Simulation summary

A Ga atom (in Cl2Ga; bonded to 2 Cl, and to 2 O of the surface) of reacted GaCl3 (split into Cl2Ga (on O) and Cl (on Zn)) on amorphous InGaZnO4 with 6.9 OH per nm² (coverage 0.86 per nm²) was studied in PBEsol ΔSCF on r2SCAN+rVV10 geometries (remark: its lab check passed, but had no case like this; one small patch, and a learned potential made the glass; the surface is metastable, as it has a lower form; other products may be lower), where its core-level Ga 2p3/2 binding-energy shift (relative to the substrate's own line) equals 1.63 eV. Within HSE06 ΔSCF on r2SCAN+rVV10 geometries, a Ga atom (in a molecule with no bond to the surface; bonded to 3 C) of intact adsorbed GaMe3 on amorphous SiO2 bearing 4.1 OH groups per square nanometer (θ = 0.69 nm⁻²) (remark: not checked against measurements; one small patch, and a learned potential made the glass; the surface is metastable, as it has a lower form) is found to have a core-level Ga 2p3/2 binding-energy shift (relative to Ga bonded to 3 C in gaseous GaMe3) of -0.92 eV. A surface Ga atom (bonded to 4 N; 2.5 Å below the surface's top heavy atom; one of 6 alike) of GaN(10-10), with one F on each top Ga and one H on each top N was studied in HSE06 ΔSCF on r2SCAN+rVV10 geometries (remark: its lab check passed, but had no case like this), where its core-level Ga 2p3/2 binding-energy shift (relative to the substrate's own line) equals 0.30 eV. A Ga atom (in C2H6Ga; bonded to 2 C, and to 2 O of the surface) of the adsorbed product of the step O-H* + GaMe3 → O-GaMe2* + CH4 on OH-covered β-Ga2O3(010) (terminal hydroxyl density 5.8 nm⁻², bridging hydroxyl density 5.8 nm⁻²) (θ = 0.73 nm⁻²) was studied in HSE06 ΔSCF on r2SCAN+rVV10 geometries (remark: its lab check passed, but had no case like this; the product may have lower forms), where its core-level Ga 2p3/2 binding-energy shift (relative to the substrate's own line) equals -0.37 eV.